Calculated properties

[r2SCAN+rVV10] (120) BaCdSnTe₄ surface [Ama2] (remark: perhaps lowered by a distortion): γ_surf = 0.43 J m-2
[r²SCAN] Cu₄ZnO₃ [P6₃/mmc]: volume per atom = 10.1 A^3/atom
[r2SCAN+rVV10] ZrAs₂Se₅ [P1̄]: mass density = 4.85 g/cm^3, ΔE vs. competing phases = 28 meV/atom, energy of cohesion = 3.85 eV per atom
[r²SCAN] Li₆MgI₈ [Fm3̄m]: mass density = 4.12 g/cm^3, ΔE vs. competing phases = 18 meV/atom, energy of cohesion = 2.76 eV per atom
[r2SCAN+U] Sr₃NiO₄ [C2/m]: volume per atom = 14.8 A^3/atom
[r²SCAN] V2P [Pnnm], no spin: volume per atom = 12.8 A^3/atom
[r²SCAN] Mn₂IrPd₂Cu [P4/mmm]: bulk modulus B0 = 169 GPa
[r²SCAN] Nb₂V₁₀Au₃Hg [Fmm2]: mass density = 9.99 g/cm^3, ΔE vs. competing phases = 54 meV/atom, energy of cohesion = 4.45 eV per atom, DOS(EF) = 0.91 per eV per atom
[r²SCAN] (101) Fe₇Ge surface [I4/mmm]: γ_surf = 2.13 J m-2
[r2SCAN+rVV10] Ti₂WO₇ [P1], spin-paired calculation: heat of formation = -2.90 eV per atom
[r²SCAN] Fe₄NiPt₂Ga [I4/mmm]: mass density = 11.86 g/cm^3, ΔE vs. competing phases = 21 meV/atom, energy of cohesion = 4.98 eV per atom, DOS(EF) = 0.41 per eV per atom
[r²SCAN] TaVGe₂ [Pnnm]: magnetization M = 0.10 μ_B/atom